DFT results

BaSrTe4 (space group P4/nbm) was studied in HSE06 with spin–orbit coupling, where its S$_a$ (undoped, 600 K) equals 2 μV/K.
In$_2$Ca$_5$Sb (space group I4/mcm, no. 140) was studied in DFT (r2SCAN), where its number of 5p electrons per antimony atom in filled states equals 4.8 and its normalized first moment of the occupied Sb 5p projected density of states about E$_F$ equals -2.28 eV.
KBO$_2$ (space group R-3c, no. 167) (at 300 kelvin) was studied in DFT (r2SCAN), where its phononic part of the thermal conductivity equals 1.2 W/(m·K), its lattice contribution to the thermal conductivity with 100 nm grains equals 1.1 W/(m·K), its lattice component of thermal diffusivity equals 0.63 mm²/s and its heat-capacity-weighted anharmonic linewidth-to-frequency ratio in percent equals 3.0.
Within DFT (r2SCAN), glassy Sb$_{28}$Se$_{52}$S$_{20}$ is found to have a static relative permittivity of 14.801.
ZnIr$_2$RuMg$_2$Y$_3$ (space group Amm2, no. 38) was studied in DFT (r2SCAN), where its electric field gradient (EFG) V$_{zz}$ at iridium nuclei equals 14.0 ×10²¹ V/m², its Ir quadrupolar asymmetry parameter η$_Q$ equals 0.63, its absolute value of the nuclear quadrupole coupling constant of iridium equals 276 MHz and its Ir NQR frequency ν$_{NQR}$ (highest line) equals 147 MHz.
Within DFT (r2SCAN), PtNdSi (space group I4$_1$md, no. 109) is found to have an electric field gradient (EFG) V$_{zz}$ at platinum nuclei of 39.5 ×10²¹ V/m² and a Pt quadrupolar asymmetry parameter η$_Q$ of 0.11.
Cr$_2$BaP$_2$ (space group I4/mmm, no. 139) was studied in DFT (r2SCAN) (remark: With all its spins parallel, the crystal lies 129 meV per spin above this order in r2SCAN, which is far more than in the model. So its spins don't follow the model, and none of these values can be relied on), where its Néel transition temperature equals 548 K, its mean-field ordering temperature equals 958 K, its Curie–Weiss temperature equals 776 K, its spin-wave bandwidth equals 458 meV and its highest magnon speed equals 19 km s⁻¹.
Within DFT (r2SCAN), AuSrF$_4$ (space group I4/mcm, no. 140) is found to have an electric field gradient (EFG) V$_{zz}$ at gold nuclei of -2.41 ×10²¹ V/m² and an Au quadrupolar asymmetry parameter η$_Q$ of 0.48.